{"compound": "unmodified copper (111)", "system": "ordered monolayer of the phosphonic acid C10H6F17O3P (R-PO(OH)2 → RPO3* + H2, R = 1H,1H,2H,2H-perfluorodecyl)", "method": "r²SCAN+rVV10 on rev-vdW-DF2 geometries", "remark": "this kind of calculation missed its lab check", "grafting density giving the lowest per-molecule energy (of 2.6, 3.04 and 3.64) [molecules/nm²]": 3.64}
{"compound": "bare monoclinic HfO2(-111)", "system": "ordered monolayer of the alcohol C8H18O (R-OH → RO* + H*, R = octyl, H* on a surface anion)", "method": "r²SCAN+rVV10 on rev-vdW-DF2 geometries", "remark": "this kind of calculation missed its lab check; at one density or more, protons moved, so the layer isn't quite the equation's product", "surface density that minimises the energy per molecule, of the two values 2.29 and 4.58 [molecules/nm²]": 2.29}